DFT results

AMSET without the carriers' screening of phonons (r²SCAN's bands fitted to HSE06's, with spin-orbit coupling) gives In4Se5 (C2) (temperature: 600, bands: hse06, carriers: electrons, doping: 19) an AMSET-calculated electron mobility μe at 600 K of 12 cm2/V·s, an AMSET-calculated n-type mobility at 600 K along the axis with the second-highest mobility of 15 cm2/V·s, a fraction of electron scattering due to polar phonons in the pure crystal at 600 K of 88 %, an electron POP scattering rate at 600 K (undoped crystal) of 252.5 per ps, an AMSET-calculated mobility at 600 K for an electron concentration of 10¹⁹ cm⁻³ of 11 cm2/V·s and an AMSET n-type conductivity at 600 K for n = 10¹⁹ cm⁻³ of 18 S/cm.

r²SCAN gives Ba3Lu4O9 (R32) a bulk modulus B0 of 118 GPa.

r²SCAN+rVV10 gives the (111) surface plane of PbSn3O8 (lead tin oxide) (P2) (remark: may be polar) a surface formation energy of 1.55 J/m².

r²SCAN gives Ba2Hg(BO3)2(010) (Pbcn) a surface formation energy of 0.35 J/m².

r²SCAN gives NaInSb4 (sodium indium antimonide) (Pnma) a bulk modulus B0 of 22 GPa.

r²SCAN gives La5Rh3 (I-4) a density of 7.30 g/cm³, an energy relative to competing phases of -9 meV per atom, a cohesive energy of the solid of 5.17 eV per atom and a D(EF) of 0.68 per eV per atom.

r²SCAN+rVV10 predicts that ScHf4GaSb2 (scandium hafnium gallium antimonide) (I4/mcm) has a net magnetization of 0.04 μ_B/atom.

r²SCAN gives MgSn3Ge4Te8 (R3m) an electronic part of the relative permittivity (εel) of 41.95.

r²SCAN gives the (101) surface of PrFeOS2 (Pbcm) a surface formation energy of 0.89 J/m².

r²SCAN+rVV10 predicts that NaGaGeAs2 (R3m) has a G of 30 GPa and a Young's modulus of 74 GPa.

r²SCAN+U gives Mg6Ni5O12 (magnesium nickel oxide) (P3_1) a density of 4.83 g/cm³ and an energy relative to competing phases of 40 meV per atom.

r²SCAN predicts that PbSb (lead antimonide) (P6_3/mmc) has a bulk modulus B0 of 47 GPa.

r²SCAN+rVV10 gives Mg2ScS3 (P63/mmc) a calculated band gap Eg of 0.00 eV.

r²SCAN gives LaNdO2(O2) (Cm) a G of 57 GPa and a Young's modulus of 149 GPa.

HSE06 predicts that Mn3GeO8 (Pm) has an E_form of -1.63 eV per atom.

r²SCAN gives SrCeHf2O7 (strontium cerium hafnium oxide) (Imma) a net magnetization of 0.00 μ_B/atom.